near-interfacial V_O with a neighboring 2 O → 2 N substitution in the a-SiO₂/a-InGaZnO₄ stack (model 2), 0.5 Å into the amorphous InGaZnO4 from interface 1 / r2SCAN meta-GGA (remark: one site in one model; one charge is only metastable; the glass itself may hold the carrier; the same calculation in HSE06 missed its lab check) / transition level above valence band of amorphous InGaZnO4 (+2/+1) -0.26 eV